Simulation summary

| compound | space group | system | method | remark | electron effective mass [electron masses] | experimental value |
|---|---|---|---|---|---|---|
| O₆Pb₂SnZr | P4/mmm | - | PBE | - | 0.29 | - |
| ordered Sc₀.₈In₀.₂N | R3̄m | -1% biaxial strain in the (0001) plane | LDA | doubtful: the gap is so narrow that the bands may be inverted | 0.34 | - |
| LiNbCl6 | R-3 | - | PBEsol | - | 1.50 | - |
| GeO₆Sr₂Ti | Fm3̄m | on the lattice of Sr2HfGeO6 | r²SCAN | doubtful | 1.86 | - |
| ordered W₀.₅Mo₀.₅Te₂ | P6̄m2 | - | rev-vdW-DF2 | - | 0.46 | - |
| ordered Sc₀.₆In₀.₄N | I4/mmm | - | PW91 | - | 0.26 | - |
| GeO₆Si₂ | C222 | -1% uniaxial strain along [001] | PBE | - | 0.55 | - |
| BaO₆PbTi₂ | Amm2 | at 9 GPa | PBEsol+U | - | 0.67 | - |
| SrCaZr2O6 | P4/mmm | - | PW91 | - | 0.48 | - |
| Pb2InNbO6 | P4/mmm | - | PBE | doubtful | 0.46 | - |
| silicon dioxide (SiO₂) | P6₂22 | +1% biaxial strain in the (10-10) plane | r²SCAN | - | 0.52 | SiO2 (amorphous): electron mass = 0.5 m_e (film, tunnelling effective mass, thermally grown thin oxide, Fowler-Nordheim tunnelling) |
| GeHf₂O₆ | Immm | - | PBE | - | 0.53 | - |
| willemite-II silicon nitride | - | - | PBE+D3 | doubtful: the k-points may have missed a band edge, or a crossing of bands | 0.83 | Si3N4 (amorphous): electron mass = 0.5 m_e (film, approximate value) |
| Cl₆SiZn | P3̄ | - | PBEsol+D3(BJ) | - | 1.28 | - |
| BiLi₂NbO₆ | R3 | - | PBE | - | 0.65 | - |
| BaSr2Ti3O9 | P-3m1 | +0.5% biaxial strain in the (0001) plane | PBEsol | doubtful: the result may have an error that comes from the set-up or the analysis | 0.56 | - |